K2LaYO4 [P2/m, no. 10] by SCAN0 → calculated Eg^dir 6.103 eV, 50th-percentile optical transition energy 11.74 eV
Li9BiSb2 [Immm, no. 71], +1.5% (001) biaxial strain by evGW@r2SCAN (remark: doubtful: the k-mesh, or the interpolation on it, may be too coarse) → calculated band gap 1.10 eV
ordered Hf0.5Zr0.5S1.75Se0.25 [P3m1, no. 156] by rev-vdW-DF2 → directionally averaged hole effective mass (harmonic mean) 0.299 m0
tetradymite-type Bi2Te2Se [R-3m], +1.5% uniaxial strain along [1-100], other dimensions held by r2SCAN+D3(BJ) → energy relative to the unstrained structure 1.718 meV per atom, stress along the uniaxial loading direction (positive for tension) 1.101 GPa
ordered SnS1.2Te0.8 [P3m1, no. 156], +1.6% biaxial strain in (0001), no Poisson relaxation by HSE06+D3(BJ) → density of states N(E) averaged over approximately EF ± 0.4 eV 0.126 states/eV per atom
NiTlSe [C2/m, no. 12] by r2SCAN+rVV10 → formation enthalpy -0.24 eV/atom
Hf4MnFe3 [P4/mmm, no. 123] by HSE06 → total magnetic moment per atom 0.08 μB per atom
Ag3Rh3Cu6Al4 [Cm, no. 8] by r2SCAN → Debye temperature from elastic constants 341.1 K
C5H5FIN [P2_1/m, no. 11] by r2SCAN+D3(BJ) → effective mass of electrons 2.24 m0
TaPt4S7Se3 [P3m1, no. 156] by rev-vdW-DF2 → formation enthalpy -0.54 eV/atom
CdIn2GeBi4 [I-42m, no. 121] by r2SCAN → density of states N(E) averaged over approximately EF ± 0.2 eV 0.066 states/eV per atom
Cu3SbSe4 [Pmm2, no. 25] by BLYP (remark: doubtful: it includes the strain energy of another functional's geometry) → energy relative to the I-42m ordering 42.98 meV per atom